* reaction RhCl(a) → Rh(a) + Cl(a) on RhAl(110) with a mixed Al/Rh termination: harmonic transition-state theory on optB88-vdW//rev-vdW-DF2 (remark: the same calculation in rev-vdW-DF2 missed its lab check on barriers) log10 of the forward rate constant in s⁻¹ at 200 °C 11.5, log10 of the forward rate constant in s⁻¹ at 300 °C 11.7, log10 of the forward rate constant in s⁻¹ at 400 °C 11.8, log₁₀(k_−1/s⁻¹), reverse step, per site with θ = 1 for each reacting adsorbate, T = 300 °C 11.0
* zincite (zinc oxide), V_O–H_i, spin-polarized, total moment 0 μB at charge state +3 and 1 μB at charge state +2, not the lowest-energy structure but a metastable one at charge state +3: DFT-HSE06 (remark: one charge is never the lowest (negative U); the pair isn't bound at some charges; one vibration describes it poorly; from an extrapolated curve; such barriers missed their lab check, and real ones can be far lower) classical electron trapping barrier from configuration-coordinate potential energy curves, defect charge +3 before capture 0.00 eV, nonradiative electron capture barrier in the Marcus approximation, charge state +3 before capture 0.00 eV, Eb (Marcus), hole capture, q = +2 0.00 eV
* 12-cation-layer α-Al2O3(10-10) slab (corundum, R-3c) in vacuum, hkl in the 4.8 × 4.8 × 13.0 Å cell setting, O → 2 F substitution at a coverage of 3 per 62 Å² on each surface: r2SCAN+rVV10 (remark: not checked against measurements) eff. coordination no., cation layer 1 from the surface, avg. of both faces 4.7, eff. coordination no., cation layer 2 from the surface, avg. of both faces 5.3, eff. coordination no., cation layer 3 from the surface, avg. of both faces 5.8, eff. coordination no., cation layer 4 from the surface, avg. of both faces 5.8, eff. coordination no., cation layer 5 from the surface, avg. of both faces 5.8, eff. coordination no., cation layer 6 from the surface, avg. of both faces 5.8
* aqueous Si-Ge scission with HF2⁻ as the etching species (Si(SiH3)2(OH)-GeH3 cluster for SiGe), 3 additional explicit water molecules, 1 M etchant, associative mechanism: r2SCAN-D4/SMD//B3LYP-D4 (remark: this method missed its lab check) free energy of the pre-reaction complex with respect to the isolated reactants at 25 °C 14.0 kJ mol⁻¹, free energy of activation from the separated reactants to the first transition state at 25 °C (Si–F bond formation with 2 hydrogen transfers) 42.9 kJ mol⁻¹, relative free energy ΔG of the adduct IM1 at 25 °C (separated reactants taken as zero) 39.1 kJ mol⁻¹, G(INT2) − G(separated reactants) at 25 °C (bond broken, new group on the center) 43.1 kJ mol⁻¹, Gibbs energy ΔG of the post-reactive complex relative to the reactants at infinite separation (25 °C) -65.0 kJ mol⁻¹
* Lu-doped rocksalt Al0.83Sc0.17N with 16.7% of the cation sites substituted, relaxed lattice parameters and positions (zero stress), one Al32Sc8Lu8N48 SQS, no configurational averaging: DFT (LDA) (remark: the same calculation in r2SCAN+rVV10 missed its lab check) energy difference from the wurtzite phase, E − E_wurtzite 72.7 meV per formula unit
* solid Ga(acac)3, molecular crystal, space group P21/c, 4 formula units per primitive cell, hypothetical packing copied from the Al analogue: r2SCAN-D4//rev-vdW-DF2 (remark: the same calculation in rev-vdW-DF2 missed its lab check on differences between like compounds) ΔE_sub (static, no vibrations) 135.7 kJ mol⁻¹, sublimation enthalpy ΔH_sub at 298 K 130.6 kJ mol⁻¹, D4 London dispersion contribution to the sublimation energy (no vibrations) 81.7 kJ mol⁻¹
* Y-doped wurtzite Al0.75Sc0.25N with Y on 16.7% of cation sites, -1% biaxially strained (0001) film, disorder represented by a single Al28Sc12Y8N48 SQS, concerted polarization flip through the flat-layered hexagonal structure: DFT-r2SCAN (remark: the same calculation in r2SCAN+rVV10 missed its lab check; real films switch at far lower fields) forward-switching intrinsic Ec, from the steepest gradient of the energy–polarization path 25.9 MV/cm, intrinsic switching field from the maximum slope of the energy path, backward 27.1 MV/cm
* Mo (molybdenum) (space group Im-3m), substrate-free layer, 0.47 nm thick, parallel to the (100) plane, 3 monolayers: RPBE on rescaled r2SCAN geometries (remark: this method missed its lab check on elements' work functions) Φ 3.75 eV
* the reactant complex of the gas-phase reaction Ru(tmm)(CO)2 + Si(NH2)(OSiH3)3 → RuH(NHSi(OSiH3)3)(tmm)(CO)2, singlet; second reactant: a molecular model of an amino group on oxide; surface modeled: silicon oxynitride; tmm: trimethylenemethane: PW6B95-D3(BJ)//ωB97X-D3(BJ) (remark: not checked against measurements) relative enthalpy at 298 K (vs. separated reactants) -114.8 kJ mol⁻¹
* In-Ga-Zn oxide (amorphous, 3:2:1 metal atomic ratio), O atom (bonded to 2 In and 1 Ga; 2.31 Å from the defect) at an O vacancy holding one H (charge -1; as H on metal; the missing O was bonded to 3 In and 1 Ga; nearest metals Ga at 1.6 Å, In at 1.7 Å, In at 2.3 Å, In at 2.5 Å and Ga at 3.7 Å): DFT-r2SCAN (remark: such values missed their lab check; a learned potential made the glass; it may ionize in a larger cell; metals trap two of the electrons, and in HSE06 such forms are almost never as stable as charge +1) ¹⁷O quadrupole coupling constant (C_Q) 5.20 MHz, quadrupole asymmetry parameter η 0.49
* homogeneous gas-phase silylation step WOCl4 + SiH4 → WO(SiH3)Cl3 + HCl: r2SCAN-D4//ωB97X-D3(BJ) (remark: not checked against measurements) enthalpy change from reactants to products at 298 K 80.6 kJ mol⁻¹
* an O vacancy holding one H in amorphous In-Ga-Zn oxide (In:Ga:Zn = 2:1:2): DD-PBE0 (remark: a learned potential made the glass; not checked against measurements; leaves out sites that trap nothing; some of its traps are shallow in r2SCAN, and may ionise in a larger cell) spread (1σ) of the +1/-1 defect transition level over sites 0.18 eV, std. dev. of ε(+1/-1) across sites, each charge state taken after any hop to lower energy 0.24 eV